DFT results

amorphous InGaZnO₄ (a-InGaZnO₄), O atom (bonded to 2 In and 1 Ga; 3.06 Å from the defect) at an O vacancy holding two H (charge +2; as one H on metal and a hydroxyl; the missing O was bonded to 2 In, 1 Ga and 1 Zn; nearest metals In at 2.0 Å, Zn at 2.1 Å, Ga at 2.3 Å, In at 2.8 Å and Zn at 3.2 Å) / DFT-r2SCAN (remark: such values missed their lab check; a learned potential made the glass) / quadrupole coupling C_Q of ¹⁷O: 4.14 MHz / field-gradient asymmetry η: 0.44